r2SCAN+rVV10 gives cinnabar (mercury(II) sulfide) [P3_221] a percent change of axes for 1 percent of volume (a) of 0.40 and a percent change of axes for 1 percent of volume (c) of 0.19.
r²SCAN predicts that Sr6Fe(CN2)2N3 [P2_12_12] has a percent change of axes for 1 percent of volume (a) of 0.25, a percent change of axes for 1 percent of volume (b) of 0.36 and a percent change of axes for 1 percent of volume (c) of 0.40.
r²SCAN predicts that Sr4Zn3F14 (strontium zinc fluoride) [P-62m] has a percent change of axes for 1 percent of volume (a) of 0.37 and a percent change of axes for 1 percent of volume (c) of 0.27.
r2SCAN+U gives InGaVF6 [P312] a percent change of axes for 1 percent of volume (a) of 0.15 and a percent change of axes for 1 percent of volume (c) of 0.71.
r²SCAN predicts that pre-perovskite PbTiO3 [I4/m] has a percent change of axes for 1 percent of volume (a) of 0.48 and a percent change of axes for 1 percent of volume (c) of 0.03.
r²SCAN gives Lu2ZrO5 (lutetium zirconium oxide) [Cmcm] a percent change of axes for 1 percent of volume (a) of 0.35, a percent change of axes for 1 percent of volume (b) of 0.31 and a percent change of axes for 1 percent of volume (c) of 0.35.
r2SCAN+U predicts that MnO(SeO4) [C2/c] has a percent change of axes for 1 percent of volume (a) of 0.61, a percent change of axes for 1 percent of volume (b) of 0.26 and a percent change of axes for 1 percent of volume (c) of 0.24.
r²SCAN predicts that Ba7SrTi8O24 [I4mm] has a percent change of axes for 1 percent of volume (a) of 0.12 and a percent change of axes for 1 percent of volume (c) of 0.76.
r2SCAN+U gives pyrophanite (manganese metatitanate) a percent change of axes for 1 percent of volume (a) of 0.26 and a percent change of axes for 1 percent of volume (c) of 0.48.
r²SCAN predicts that CuSeO4·H2O [P-1] has a percent change of axes for 1 percent of volume (a) of 0.23, a percent change of axes for 1 percent of volume (b) of 0.27 and a percent change of axes for 1 percent of volume (c) of 0.36.
r2SCAN+rVV10 gives V2Se9 (vanadium selenide) [C2/c] a percent change of axes for 1 percent of volume (a) of 0.24, a percent change of axes for 1 percent of volume (b) of 0.49 and a percent change of axes for 1 percent of volume (c) of 0.30.
r²SCAN predicts that SrPdGa3 intermetallic [Cmcm] has a percent change of axes for 1 percent of volume (a) of 0.31, a percent change of axes for 1 percent of volume (b) of 0.30 and a percent change of axes for 1 percent of volume (c) of 0.39.
r²SCAN gives Nb4CoNi intermetallic [I422] a percent change of axes for 1 percent of volume (a) of 0.34 and a percent change of axes for 1 percent of volume (c) of 0.33.
r2SCAN+U predicts that Fe3O4 (triiron tetraoxide) [Imma] has a percent change of axes for 1 percent of volume (a) of 0.33, a percent change of axes for 1 percent of volume (b) of 0.33 and a percent change of axes for 1 percent of volume (c) of 0.34.
r2SCAN+U gives Mg3Ni5O8 (magnesium nickel oxide) [R-3m] a percent change of axes for 1 percent of volume (a) of 0.33 and a percent change of axes for 1 percent of volume (c) of 0.34.
r²SCAN gives Sr2Sc2O5 (strontium scandium oxide) [C2/m] a percent change of axes for 1 percent of volume (a) of 0.43, a percent change of axes for 1 percent of volume (b) of 0.00 and a percent change of axes for 1 percent of volume (c) of 0.10.